Calculated properties

r²SCAN+rVV10 predicts that a 4-atom Au cluster on TiN(111), with a full layer of O in the places of the next N (lowest heaped or upright form) (remark: an idealized termination) has a minimum intra-cluster Au-Au bond length of 2.51 Å, a distance to the nearest surface O atom of 2.11 Å, a Q_Bader of the cluster of 0.17 e, a μ_spin(cluster), Hirshfeld of 0.0 μ_B and an adhesion energy relative to the free cluster frozen in its supported geometry (positive = bound) of 1.89 eV.